Q: What does hybrid DFT (HSE06) give for a vanadium substitutional on antimony in rhombohedral antimony tritelluride (remark: this charge state isn't settled)?
A: The distance between V and its nearest neighbor Te in the -1 charge state is 2.88 Å and the off-center displacement of V (charge state -1) is 0.22 Å.

Q: What does DD-RSH-CAM give for vanadium (V, which isn't a vacancy) on Cd's site in zinc-blende CdTe (F-43m)?
A: The distance between V and its nearest neighbor Te in the +1 charge state is 2.70 Å, the off-center displacement of V (charge state +1) is 0.06 Å, the distance between V and its nearest neighbor Te in the 0 charge state is 2.79 Å and the off-center displacement of V (charge state 0) is 0.12 Å.